Simulation summary

Formula  System  Theory  Remark  Log10 of the uptake rate on Ru(0001) over that on SiO2 (150 °C)  Log10 of the uptake rate on Ru(0001) over that on SiO2 (250 °C)
pristine Ru(0001) compared to a-SiO<sub>2</sub> with a surface OH density of 4.1 per nm²  initial uptake of (2,4-dimethylpentadienyl)(ethylcyclopentadienyl)ruthenium after the inhibitor (dimethylamino)trimethylsilane (100 Pa; a layer with a one-molecule gap in each cell wherever it stays), P<sub>prec</sub> = 10 Pa  transition-state theory on optB88-vdW//r2SCAN+rVV10 (no better than guessing on published processes)  r2SCAN+rVV10 missed its lab check on sticking probabilities; first steps on ideal surfaces, not a film's selectivity; one patch of a glass that a learned potential made; the slab has a lower form; this approach missed its lab check on selectivity; uptake on Ru(0001) may be too high; uptake on SiO2 is rough  15.7  13.8